First-principles data

ordered HgS₀.₁₂₅Se₀.₈₇₅ (#156)
functional: DFT (PBEsol)
shear modulus (Hill average): 14.03 GPa
Young's modulus (Hill average): 38.61 GPa
elastic constant C11: 71.82 GPa
elastic constant C12: 45.88 GPa
elastic constant C13: 37.18 GPa
elastic constant C33: 83.29 GPa

LaSi3Ge2 (Imm2)
functional: PET-OMAD-S (machine-learned potential)
shear modulus (Hill average): 49.32 GPa
Young's modulus (Hill average): 122.9 GPa
highest zone-centre vibration of the computed cell: 317.9 cm⁻¹
energy of mixing from LaGe5 and LaSi5 in the Immm structure: 11.82 meV/atom
Poisson's ratio (Hill average): 0.245
longitudinal speed of sound in a polycrystal: 5.181 km/s

Ca6Se3O2 (C2/m)
functional: DFT (PBEsol)
shear modulus (Hill average): 26.00 GPa
Young's modulus (Hill average): 66.81 GPa
Poisson's ratio (Hill average): 0.285
longitudinal speed of sound in a polycrystal: 4.977 km/s
transverse speed of sound in a polycrystal: 2.730 km/s
elastic Debye temperature: 323.2 K

SrPdF6 (Fm-3m)
functional: DFT (PBEsol)
shear modulus (Hill average): 18.26 GPa
Young's modulus (Hill average): 48.95 GPa
elastic constant C11: 130.3 GPa
elastic constant C12: 11.38 GPa
elastic constant C44: 5.89 GPa

Lu₄CS₃ (#139)
functional: PET-OMAD-S (machine-learned potential)
shear modulus (Hill average): 52.76 GPa
Young's modulus (Hill average): 134.6 GPa
elastic constant C11: 238.4 GPa
elastic constant C12: 32.79 GPa
elastic constant C13: 36.89 GPa
elastic constant C33: 212.2 GPa

Ga₂AlP₂As (#164)
functional: PET-OMat-S (machine-learned potential)
shear modulus (Hill average): 37.37 GPa
Young's modulus (Hill average): 97.14 GPa
elastic constant C11: 142.7 GPa
elastic constant C12: 52.56 GPa
elastic constant C13: 53.64 GPa
elastic constant C33: 124.0 GPa

VPt₃Zn₂ (#123)
functional: PET-OMat-S (machine-learned potential)
shear modulus (Hill average): 73.88 GPa
Young's modulus (Hill average): 195.6 GPa
elastic constant C11: 323.1 GPa
elastic constant C12: 89.61 GPa
elastic constant C13: 148.0 GPa
elastic constant C33: 246.7 GPa

W₂V₃ (#69)
functional: MACE-MPA-0 (machine-learned potential)
shear modulus (Hill average): 82.57 GPa
Young's modulus (Hill average): 223.4 GPa
Poisson's ratio (Hill average): 0.353
longitudinal speed of sound in a polycrystal: 5.560 km/s
transverse speed of sound in a polycrystal: 2.651 km/s
elastic Debye temperature: 362.3 K